DFT results

Formula  Space group  Method  Result
ZnInAsSe  R3m  r2SCAN+rVV10  field gradient Vzz (Se) 2.13 ×10²¹ V/m²; field gradient's asymmetry (Se) 0.00
Na3USb3Se8  No. 166  r2SCAN+rVV10  field gradient Vzz (Na) -0.156 ×10²¹ V/m²; field gradient's asymmetry (Na) 0.46; quadrupole coupling size (Na) 0.392 MHz; highest NQR line (Na) 0.203 MHz; field gradient Vzz (Sb) -3.03 ×10²¹ V/m²; field gradient's asymmetry (Sb) 0.71
ScMgIrPt  P4mm  r²SCAN  field gradient Vzz (Sc) 1.42 ×10²¹ V/m²; field gradient's asymmetry (Sc) 0.00; quadrupole coupling size (Sc) 7.55 MHz; highest NQR line (Sc) 1.62 MHz; field gradient Vzz (Mg) 0.35 ×10²¹ V/m²; field gradient's asymmetry (Mg) 0.00
CaYBi  No. 139  r2SCAN+rVV10  field gradient Vzz (Ca) -2.02 ×10²¹ V/m²; field gradient's asymmetry (Ca) 0.00; quadrupole coupling size (Ca) 1.99 MHz; highest NQR line (Ca) 0.427 MHz; field gradient Vzz (Y) -5.93 ×10²¹ V/m²; field gradient's asymmetry (Y) 0.13